Crystal; Space group; Case; Theory; Remark; d(V–Al) of the most stretched bond at shear strain γ = 21% [Å]; d(V–Al) of the most stretched bond at shear strain γ = 24.5% [Å]; d(V–Al) of the most stretched bond at shear strain γ = 28% [Å]
VAl3; I4/mmm; D022 structure, in shear on (001) along [110], other stresses relaxed; r2SCAN; "run without spin, though a magnetic state lies lower at the highest stress; past the first instability in r2SCAN"; 3.084; 3.145; 3.207